Task: estimate the BEEF-vdW result for Ge3 Mo1 Si1 Ti1 [C2, no. 5].
Answer: formation energy from the elements -0.24 eV atom⁻¹

Task: estimate the rVV10 result for Hf3S2 [I4/mmm].
Answer: formation energy from the elements -1.17 eV atom⁻¹

Q: What does AM05 give for FeB4 (iron tetraboride) [Immm, no. 71]?
A: The formation energy from the elements is -0.21 eV atom⁻¹.

Q: What does WC give for Ti2SnO6 [P-31m]?
A: The formation energy from the elements is -2.64 eV atom⁻¹.

Q: What does r²SCAN give for B2 WMo [Pm-3m, no. 221]?
A: The formation energy from the elements is -0.01 eV atom⁻¹.

Task: estimate the SevenNet-0 (machine-learned potential) result for As1 Se1 Sn2 [R-3m, no. 166].
Answer: formation energy from the elements -0.26 eV atom⁻¹

Task: estimate the BEEF-vdW result for BaSnPbO3 [Cc].
Answer: formation energy from the elements -1.84 eV atom⁻¹

Task: estimate the LDA result for CrCoNi2 [P4/mmm] (remark: doubtful: it includes the strain energy of another functional's geometry).
Answer: formation energy from the elements 0.05 eV atom⁻¹

Q: What does MACE-MPA-0 (machine-learned potential) give for Eu4 O1 Sb2 [I4/mmm, no. 139]?
A: The formation energy from the elements is -1.64 eV atom⁻¹.

Q: What does HSE06 give for Al3 Cu1 Pd2 [P4/mmm, no. 123]?
A: The formation energy from the elements is -0.78 eV atom⁻¹.

Q: What does WC give for Ag1 Ni5 [Pmmm, no. 47] (remark: doubtful: it includes the strain energy of another functional's geometry)?
A: The formation energy from the elements is 0.16 eV atom⁻¹.

Task: estimate the mBEEF result for Na5BrI4 [I4/mmm] (remark: doubtful: it includes the strain energy of another functional's geometry).
Answer: formation energy from the elements -1.58 eV atom⁻¹

Q: What does HSE06 give for Mo3 Ta1 [Cmcm, no. 63]?
A: The formation energy from the elements is -0.13 eV atom⁻¹.

Q: What does MS-PBEl give for Au2Cu [I4/mcm] (remark: doubtful: it includes the strain energy of another functional's geometry)?
A: The formation energy from the elements is 0.04 eV atom⁻¹.

Task: estimate the r²SCAN result for In1 Li2 S1 Sc1 Se3 [P1, no. 1].
Answer: formation energy from the elements -1.38 eV atom⁻¹

Q: What does AM05 give for Nb1 Zn2 Zr3 [P4/mmm, no. 123] (remark: doubtful: it includes the strain energy of another functional's geometry)?
A: The formation energy from the elements is -0.17 eV atom⁻¹.